An O atom (bonded to 2 In and 1 Ga; 2.87 Å from the defect) at an O vacancy (charge +2; the missing O was bonded to 3 In and 1 Zn; nearest metals In at 2.2 Å, In at 2.4 Å, Zn at 2.7 Å, In at 2.7 Å and Zn at 2.9 Å) in amorphous indium gallium zinc oxide with an atomic ratio of In:Ga:Zn = 3:1:1 was studied in DFT-r2SCAN (remark: such values missed their lab check; a learned potential made the glass), where its oxygen-17 quadrupolar coupling C_Q equals -4.07 MHz and its asymmetry parameter of the nuclear quadrupole interaction equals 0.55.
An O atom (bonded to 3 In; 3.66 Å from the defect) at an O vacancy (charge +2; the missing O was bonded to 4 In; nearest metals In at 2.3 Å, In at 2.5 Å, In at 2.6 Å, In at 2.9 Å and In at 3.2 Å) in amorphous indium gallium zinc oxide with an atomic ratio of In:Ga:Zn = 3:2:1 was studied in DFT-r2SCAN (remark: such values missed their lab check; a learned potential made the glass), where its oxygen-17 quadrupolar coupling C_Q equals 5.14 MHz and its asymmetry parameter of the nuclear quadrupole interaction equals 0.29.
An O atom (bonded to 2 Ga and 1 Zn; 3.40 Å from the defect) at an O vacancy holding two H (charge +2; as one H on metal and a hydroxyl; the missing O was bonded to 3 Ga; nearest metals Ga at 1.9 Å, Ga at 2.0 Å, Ga at 2.1 Å, Zn at 3.0 Å and Ga at 3.1 Å) in amorphous Ga-Zn-O with Ga:Zn = 5:1 was studied in HSE06 on r²SCAN geometries (remark: such values missed their lab check; a learned potential made the glass; the sign means little, as η is near 1), where its oxygen-17 quadrupolar coupling C_Q equals 4.15 MHz.
Within LAK on r²SCAN geometries, an O atom (bonded to 2 Ga and 1 Zn at 1.85 to 2.00 Å) in amorphous Ga-Zn-O with Ga:Zn = 1:1 (no defects, quench #5) (remark: such values missed their lab check; a learned potential made the glass; the sign means little, as η is near 1) is found to have an oxygen-17 quadrupolar coupling C_Q of -3.79 MHz.
Within LAK on r²SCAN geometries, an O atom (neighbours Ga at 1.84 Å (which has 4 O), Zn at 1.90 Å (3 O), Zn at 1.95 Å (4 O); 2.86 Å from the defect) at an O vacancy (charge 0; the missing O was bonded to 4 Zn; nearest metals Zn at 1.6 Å, Zn at 1.7 Å, Zn at 1.7 Å, Zn at 2.0 Å and Zn at 3.1 Å) in amorphous Ga-Zn-O with Ga:Zn = 1:5 (remark: such values missed their lab check; a learned potential made the glass) is found to have an oxygen-17 quadrupolar coupling C_Q of 3.14 MHz and an asymmetry parameter of the nuclear quadrupole interaction of 0.80.
Within r²SCAN with semicore states, an O atom (bonded to 3 In and 1 Zn at 2.07 to 2.25 Å) in amorphous In-Zn-O with In:Zn = 2:1 (no defects, quench #3) (remark: such values missed their lab check; a learned potential made the glass) is found to have an oxygen-17 quadrupolar coupling C_Q of -2.27 MHz.
Within DFT-r2SCAN, an O atom (bonded to 2 In and 2 Zn; 2.57 Å from the defect) at an O vacancy holding two H (charge 0; as two H on metals; the missing O was bonded to 1 In, 1 Ga and 2 Zn; nearest metals Ga at 1.8 Å, Zn at 2.1 Å, In at 2.4 Å, Zn at 2.6 Å and Ga at 3.3 Å) in amorphous indium gallium zinc oxide with an atomic ratio of In:Ga:Zn = 1:1:4 (remark: such values missed their lab check; a learned potential made the glass) is found to have an oxygen-17 quadrupolar coupling C_Q of -0.87 MHz and an asymmetry parameter of the nuclear quadrupole interaction of 0.77.
An O atom (bonded to 1 In and 2 Ga; 2.94 Å from the defect) at an O vacancy with one H 2.2 Å away (charge -1; as H on metal; the missing O was bonded to 3 Ga; the metals nearest to the vacant site are Ga at 1.5 Å, Ga at 1.6 Å, Ga at 2.2 Å, In at 3.2 Å and Ga at 3.4 Å) in amorphous In-Ga-O with In:Ga = 1:5 was studied in DFT-r2SCAN (remark: such values missed their lab check; a learned potential made the glass; metals trap two of the electrons, and in HSE06 such forms are almost never as stable as charge +1; the sign means little, as η is near 1), where its oxygen-17 quadrupolar coupling C_Q equals 5.35 MHz and its asymmetry parameter of the nuclear quadrupole interaction equals 0.93.
An O atom (bonded to 1 In and 2 Ga; 3.95 Å from the defect) at an O vacancy holding one H (charge -1; as H on metal; the missing O was bonded to 2 In and 2 Ga; nearest metals In at 1.6 Å, In at 2.1 Å, Ga at 2.2 Å, Ga at 2.3 Å and Zn at 3.4 Å) in amorphous indium gallium zinc oxide with an atomic ratio of In:Ga:Zn = 2:3:1 was studied in LAK on r²SCAN geometries (remark: such values missed their lab check; a learned potential made the glass; metals trap two of the electrons, and in HSE06 such forms are almost never as stable as charge +1), where its oxygen-17 quadrupolar coupling C_Q equals 5.52 MHz.
Within DFT-r2SCAN, an O atom (bonded to 2 In and 2 Ga; to 2 In and 1 Ga without the defect; 2.59 Å from the defect) at an O vacancy with one H 3.6 Å away (charge -1; as H on metal; the missing O was bonded to 1 In and 2 Ga; the metals nearest to the vacant site are In at 1.5 Å, Ga at 1.7 Å, In at 2.5 Å, Ga at 3.0 Å and Ga at 3.3 Å) in amorphous In-Ga-O with In:Ga = 1:2 (remark: such values missed their lab check; a learned potential made the glass; metals trap two of the electrons, and in HSE06 such forms are almost never as stable as charge +1; the sign means little, as η is near 1) is found to have an oxygen-17 quadrupolar coupling C_Q of -1.44 MHz and an asymmetry parameter of the nuclear quadrupole interaction of 0.93.
An O atom (bonded to 1 In and 2 Zn; to 1 In and 3 Zn without the defect; 2.19 Å from the defect) at an O vacancy (charge 0; the missing O was bonded to 1 In and 3 Zn; nearest metals Zn at 1.7 Å, Zn at 1.8 Å, In at 2.2 Å, Zn at 2.7 Å and In at 3.0 Å) in amorphous In-Zn-O with In:Zn = 1:2 was studied in LAK on r²SCAN geometries (remark: such values missed their lab check; a learned potential made the glass; it may ionize in a larger cell; includes a lasting rearrangement of the glass), where its oxygen-17 quadrupolar coupling C_Q equals 3.81 MHz.
An O atom (bonded to 3 Ga; 2.94 Å from the defect) at interstitial H (charge -1; as a hydroxyl; nearest metals Zn at 2.4 Å, Ga at 2.5 Å, In at 2.6 Å, Zn at 2.7 Å and Zn at 2.7 Å) in amorphous indium gallium zinc oxide with an atomic ratio of In:Ga:Zn = 1:4:1 was studied in DFT-r2SCAN (remark: such values missed their lab check; a learned potential made the glass; it may ionize in a larger cell; metals trap two of the electrons, and in HSE06 such forms are almost never as stable as charge +1), where its oxygen-17 quadrupolar coupling C_Q equals 5.78 MHz and its asymmetry parameter of the nuclear quadrupole interaction equals 0.10.
An O atom (bonded to 3 In and 1 Ga; 3.23 Å from the defect) at an O vacancy (charge 0; the missing O was bonded to 2 In and 2 Ga; nearest metals Ga at 1.6 Å, In at 2.1 Å, Ga at 2.2 Å, In at 2.4 Å and Ga at 3.4 Å) in amorphous In-Ga-O with In:Ga = 2:1 was studied in LAK on r²SCAN geometries (remark: such values missed their lab check; a learned potential made the glass; the structure isn't a minimum in HSE06), where its oxygen-17 quadrupolar coupling C_Q equals 2.93 MHz.
Within LAK on r²SCAN geometries, an O atom (bonded to 1 In and 2 Ga; 3.51 Å from the defect) at interstitial H (charge +1; as a hydroxyl; nearest metals Zn at 2.3 Å, In at 2.6 Å, Ga at 2.8 Å, Zn at 2.9 Å and Ga at 2.9 Å) in amorphous indium gallium zinc oxide with an atomic ratio of In:Ga:Zn = 1:3:2 (remark: such values missed their lab check; a learned potential made the glass; includes a lasting rearrangement of the glass) is found to have an oxygen-17 quadrupolar coupling C_Q of 4.58 MHz.
An O atom (neighbours Ga at 1.85 Å (which has 3 O), Ga at 1.92 Å (5 O), Ga at 1.99 Å (5 O); 3.5 Å from the defect) at an O vacancy holding one H (charge -1; as H on metal; the missing O was bonded to 2 Ga and 2 Zn; nearest metals Ga at 1.8 Å, Zn at 2.1 Å, Zn at 2.1 Å, Ga at 2.4 Å and Ga at 3.3 Å) in amorphous Ga-Zn-O with Ga:Zn = 2:1 was studied in DFT-r2SCAN (remark: such values missed their lab check; a learned potential made the glass; metals trap two of the electrons; includes a lasting rearrangement of the glass), where its oxygen-17 quadrupolar coupling C_Q equals 3.48 MHz and its asymmetry parameter of the nuclear quadrupole interaction equals 0.61.
Within DFT-r2SCAN, an O atom (bonded to 3 In and 1 Zn; 3.53 Å from the defect) at interstitial H (charge -1; as a hydroxyl; nearest metals Ga at 2.3 Å, In at 2.6 Å, In at 2.8 Å, In at 2.8 Å and Ga at 3.0 Å) in amorphous indium gallium zinc oxide with an atomic ratio of In:Ga:Zn = 3:1:2 (remark: such values missed their lab check; a learned potential made the glass; it may ionize in a larger cell; metals trap two of the electrons, and in HSE06 such forms are almost never as stable as charge +1) is found to have an oxygen-17 quadrupolar coupling C_Q of -1.46 MHz and an asymmetry parameter of the nuclear quadrupole interaction of 0.50.